Simulation summary

MgPb2S3 in Immm by AM05 -> volume 24 Å³ per atom
CoZnSb in F-43m by MACE-MPA-0 (machine-learned potential) -> volume 17 Å³ per atom